DFT results

compound & space group & case & functional & r$_{min}$(Be–P), charge state q = -1 [angstrom] & distance of the Be atom from the lattice site, charge -1 [angstrom] \\
\hline
cubic ordered Ga$_{0.25}$Al$_{0.75}$P & P$\bar{4}$3m & Be replacing Ga (Be$_{\mathrm{Ga}}$), alloy with an ordered atomic arrangement & DD-RSH-CAM & 2.23 & 0.00 \\